Simulation summary

compound & space group & system & functional & result \\
\hline
Ca2RuO4 & P21/c & - & r2SCAN & elastic shear modulus 44 GPa; elastic modulus 119 GPa \\
(2 0 1)-oriented ZrNiZn$_4$ surface & Pmma, no. 51 & spin polarisation off & r2SCAN & surface formation energy 1.6 J/m² \\
BaYCuFeO$_5$ & P4mm, no. 99 & - & r2SCAN & cell volume per atom 13 Å³/atom \\
NbNi$_5$ & F$\bar{4}$3m, no. 216 & - & r2SCAN & incompressibility 229 GPa \\
Ca3VO6 & R-3 & - & r2SCAN & maximum magnetic moment on an individual atom 0.20 μB; volume magnetization μ$_{0M}$ 0.09 T; abs(P(E$_F$)) 100 %; magnetic energy difference ΔE = E$_{other}$ − E$_{FM}$ (lowest-energy other order) 82 meV per magnetic atom \\
NaMgSb & P4/nmm, no. 129 & - & diffusion Monte Carlo on cohesion (with LDA's fixed nodes, against r2SCAN) & ΔE$_{coh}$ (DMC − DFT) -0.07 eV per atom \\
(1 1 2)-oriented MnAlB surface & C2/m, no. 12 & - & r2SCAN & electron work function 4.5 eV \\
YCr$_2$B$_6$ & Immm, no. 71 & - & PBEsol & cell volume per atom 9 Å³/atom \\